Crystal  Symmetry  Theory  Result
rhodium vanadate  Cmm2, No. 35  r2SCAN+U  crystal density 5.90 g/cm3; signed distance to the hull of all other phases (positive above) 27 meV atom⁻¹; DOS at the Fermi level 0.09 per eV per atom
SrMg2Pd2(103) surface  I4/mmm, No. 139  r2SCAN  surface energy σ 0.86 J/m2
Pb3ZnO4  I-43m, No. 217  r2SCAN  formation energy per atom -0.90 eV/atom
Cs2KAg  P2_1/m, No. 11  r2SCAN  atomic volume 68.8 Å³/atom
La3Pd7Au2  P4/mmm  r2SCAN+rVV10  calculated band gap 0.00 eV
iron(III) niobate  C2/m, No. 12  Boltzmann equation in r2SCAN+U  κ_C/(κ_P + κ_C) at room temperature (r2SCAN+U phonon BTE) 5.71 %; average frequency-normalised phonon broadening at room temperature from r2SCAN+U Boltzmann transport calculations 2.30 %
Al2WSi2O3N4  P3m1, No. 156  r2SCAN  formation energy per atom -1.94 eV/atom
ScAu3(213) surface  I4/mmm, No. 139  r2SCAN  work function 4.51 eV
Na2PtIn  P6_3/mmc, No. 194  r2SCAN  total magnetic moment per atom 0.00 μ_B/atom
BiCu2O4  P2/m  r2SCAN+U  formation energy per atom -0.76 eV/atom
YHf3S6(001) surface  C2/m, No. 12  r2SCAN+rVV10  work function 2.22 eV
Se8S  C2  r2SCAN+rVV10  formation energy per atom 0.01 eV/atom